First-principles data

* the gas-phase abstraction AlCl3 + H → AlCl2 + HCl: ωB97X-D3(BJ) reaction entropy ΔS_r (298 K, 1 bar) 48.7 J/(mol K), ZPE contribution to the enthalpy of reaction 12.2 kJ/mol